Calculated properties

Calculations on the C atom occupying a grain-boundary interstice in hcp Ru, asymmetric 70° boundary, (10 -6 -4 1)/(8 -6 -2 -9) (site ranked 39 of 94 from the most stable by a learned potential, 0.99 solute atoms per nm²) with r2SCAN + Landauer transport (remark: this method missed its lab check on pure metals' clean boundaries) yield a ΔRA relative to the clean boundary of 0.055 fΩ m², an AR of 0.814 fΩ m², an electron reflection coefficient R (mean), (10 -6 -4 1) side incidence of 53.4 %, an electron reflection coefficient R (mean), (8 -6 -2 -9) side incidence of 59.0 % and a Landauer conductance per unit area of 0.6906 ×10¹⁵ S/m². Calculations on the nitrogen-containing Σ = 3 (111)[1-10] symmetrical tilt (coherent twin) boundary in face-centred cubic Cu (interstitial, 6.02 solute atoms per nm²) with LAK + Landauer transport (remark: the same calculation in r2SCAN missed its lab check on pure metals' clean boundaries; may not be converged) yield a ΔRA relative to the clean boundary of 0.987 fΩ m², an AR of 1.01 fΩ m², a 1 − T̄ (T̄ = mean electron transmission probability) of 53.1 % and a Landauer conductance per unit area of 0.5239 ×10¹⁵ S/m². With PBEsol + Landauer transport, we obtain for Mg at the (114)[1-10] Σ9 STGB of bcc Mo (substituting for Mo, 2.37 solute atoms per nm²) (remark: the same calculation in r2SCAN missed its lab check on pure metals' clean boundaries; may not be converged) a ΔRA relative to the clean boundary of 0.024 fΩ m², an AR of 0.863 fΩ m², a 1 − T̄ (T̄ = mean electron transmission probability) of 52.2 % and a Landauer conductance per unit area of 0.6051 ×10¹⁵ S/m². Calculations on substitutional Co on Ru sites at the Σ3 (112)[1-10] STGB in CsCl-structured RuAl (4.59 solute atoms per nm²) with PBEsol + Landauer transport (remark: the same calculation in r2SCAN missed its lab check on pure metals' clean boundaries; the solute changed the boundary's structure; what a magnetic solute adds depends strongly on the functional; may not be converged) yield a ΔRA relative to the clean boundary of 0.446 fΩ m², an AR of 1.07 fΩ m², a 1 − T̄ (T̄ = mean electron transmission probability) of 59.4 % and a Landauer conductance per unit area of 0.5557 ×10¹⁵ S/m². Calculations on the symmetric (112)[1-10] tilt GB in CuAl2 (θ phase) decorated with O interstitials (1.21 solute atoms per nm²) with r2SCAN + Landauer transport (remark: this method missed its lab check on pure metals' clean boundaries; may include another fault beside the boundary; a lower structure may exist; may not be converged) yield a ΔRA relative to the clean boundary of 0.13 fΩ m², an AR of 0.718 fΩ m², a 1 − T̄ (T̄ = mean electron transmission probability) of 41.7 % and a Landauer conductance per unit area of 0.5806 ×10¹⁵ S/m². Calculations on interstitially dissolved O at the Σ3 (111)[1-10] symmetric tilt grain boundary in CsCl-type NiAl (3.52 solute atoms per nm²) with PBEsol + Landauer transport (remark: the same calculation in r2SCAN missed its lab check on pure metals' clean boundaries; may not be converged) yield a ΔRA relative to the clean boundary of 0.184 fΩ m², an AR of 0.863 fΩ m², a 1 − T̄ (T̄ = mean electron transmission probability) of 48.3 % and a Landauer conductance per unit area of 0.5601 ×10¹⁵ S/m². Calculations on oxygen interstitial at the Σ75 asymmetric grain boundary (3 -4 0)/(2 -11 10) in face-centered cubic rhodium, misorientation angle 52.2° (site ranked 20 of 164 from the most stable by a learned potential, 0.92 solute atoms per nm²) with PBEsol + Landauer transport (remark: the same calculation in r2SCAN missed its lab check on pure metals' clean boundaries; the solute changed the boundary's structure) yield a ΔRA relative to the clean boundary of 0.002 fΩ m², an AR of 0.425 fΩ m², an electron reflection coefficient R (mean), (3 -4 0) side incidence of 49.9 %, an electron reflection coefficient R (mean), (2 -11 10) side incidence of 49.3 % and a Landauer conductance per unit area of 1.166 ×10¹⁵ S/m². Calculations on fluorite CoSi2 Σ11 (113)[1-10] STGB containing Cu substituted for Co (1.07 solute atoms per nm²) with r2SCAN + Landauer transport (remark: this method missed its lab check on pure metals' clean boundaries; the solute hardly binds there; the solute's site lies off the boundary plane; may not be converged) yield a ΔRA relative to the clean boundary of -0.16 fΩ m², an AR of 1.82 fΩ m², a 1 − T̄ (T̄ = mean electron transmission probability) of 59.4 % and a Landauer conductance per unit area of 0.3257 ×10¹⁵ S/m².